DFT results

Compound & Symmetry & Theory & Calculated maximum bandgap in the neighbourhood of the Fermi energy [eV] & Calculated E$_{LUMO}$ − E$_{HOMO}$ [eV] \\
\hline
trigonal ordered HfS$_{1.5}$Se$_{0.5}$ & P3m1 & DSH & 1.415 & 1.415 \\
orthorhombic SnAu$_{2}$Cs$_{2}$S$_{4}$ & Fddd & PBE0 & 3.795 & 3.795 \\